First-principles data

Cs6Cd2O5 in Cm by r2SCAN with spin–orbit coupling => valence spin splitting 5 meV, conduction spin splitting 0.00 meV
URb2IBr5 in Cm by r2SCAN+U => effective density of valence states at 300 K 2.3e+20 per cm³, distance to the next valence band of its spin 0.00 eV, distance to the valence top of the other spin 0.58 eV
Ho2Co2Al in Immm by r2SCAN => shear modulus 32.7 GPa, Young's modulus 87.3 GPa, Poisson ratio 0.34, density 8.64 g/cm³, hydrostatic bulk modulus 85.9 GPa, universal anisotropy index 0.64
C6H10EuN3O11P2 in C2/c by r2SCAN+rVV10 => nearest neighbours (Eu–O) 2.30 Å
La3Mg2Sn4 in C2/m by r2SCAN => volume 28.9 Å³/atom
Sn3Cu2Ca2 in C2/m by r2SCAN => interband ε2 (3 eV) 11, interband ε2 (5 eV) 6.1
AuPd3Ca2Sb4 in P-4m2 by r2SCAN => nearest neighbours (Pd–Sb) 2.59 Å, nearest neighbours (Au–Sb) 2.74 Å, nearest neighbours (Ca–Sb) 3.41 Å
AlAuMg2Se4 in I-42m by r2SCAN+rVV10 => electron effective mass 0.18 m_e